Task: estimate the r2SCAN meta-GGA result for a Zn atom (bonded to 4 O at 1.94 to 2.14 Å) in non-crystalline InGaZnO₄ formed by cooling at 270 kelvin per picosecond (pristine, quenched model 3) (remark: such values missed their lab check; a learned potential made the glass).
Answer: ⁶⁷Zn NQCC (C_Q) 16.4 MHz and electric field gradient asymmetry parameter 0.30